Simulation summary

According to r²SCAN, BaSrI4 [R-3m] has a volume of 45.6 Å³/atom. At the PET-OMAD-S (machine-learned potential) level, Al$_5$PSb$_4$ [#82] shows a volume of 27.1 Å³/atom. At the PBEsol level, Nb$_5$Ir [#10] shows a volume of 16.8 Å³/atom. According to rVV10, InPS$_3$ [#36] has a volume of 21.7 Å³/atom.